Simulation summary

According to Boltzmann equation in r2SCAN+rVV10, with Sb's mass set to 209, AlSb (F-43m) (temperature: 300, mass of: Sb, mass: 209.0) has a directionally averaged κ_L at 300 K from the r2SCAN phonon BTE with one element's mass altered of 45.58 W m⁻¹ K⁻¹, a r2SCAN Boltzmann-transport lattice thermal conductivity κ_l along the best-conducting direction at 300 K after mass substitution on one element of 45.58 W m⁻¹ K⁻¹, a lowest directional κ_L at 300 K (r2SCAN, phonon BTE, mass of one element altered) of 45.58 W m⁻¹ K⁻¹, a lattice thermal conductivity anisotropy κ_max/κ_min at 300 K with one element's mass changed (BTE, r2SCAN) of 1.00, an orientationally averaged lattice thermal conductivity κ_l at 300 K with monoisotopic elements and mass substitution on one species (Peierls–Boltzmann equation, r2SCAN) of 48.68 W m⁻¹ K⁻¹ and an average frequency-normalised phonon broadening at 300 K from Boltzmann transport in r2SCAN with a modified mass for one element of 0.20 %.
According to r2SCAN, SmNiP(101̄4) (P6₃/mmc) (NSP calculation) has a γ_surf of 1.35 J/m^2.